Task: estimate the r²SCAN result for the B_i defect in Zr2GaC (#194).
Answer: binding energy of one added B atom 0.37 eV, volume that one added B atom takes up -4.0 Å³ and change of the cell's net moment with one B atom added 0.00 μB

Q: What does r²SCAN give for Ca2Mn2C2N (#12)?
A: The shear modulus is 47 GPa and the Young's modulus is 122 GPa.

Task: estimate the HSE result for berlinite (AlPO4).
Answer: calculated least direct gap 7.89 eV

Task: estimate the HSE result for Ga4Sb2O9 (#55).
Answer: calculated least direct gap 4.12 eV

Task: estimate the r²SCAN result for Zr8CN2 (#12).
Answer: calculated band gap 0.00 eV

Q: What does r2SCAN+rVV10 give for Cu2CdSnTeS3 (#8)?
A: The formation energy is -0.43 eV per atom.

Q: What does r2SCAN+rVV10 give for CuGeAsTe (I212121)?
A: The calculated band gap is 0.00 eV.

Q: What does the study of doping limits (r2SCAN+rVV10, against HSE06's band edges) give for chalcopyrite ZnSnP2 (#122)?
A: The n-type doping limit below the conduction-band bottom is 0.29 eV, the p-type doping limit above the valence-band top is -0.02 eV and the lower doping limit is -0.02 eV.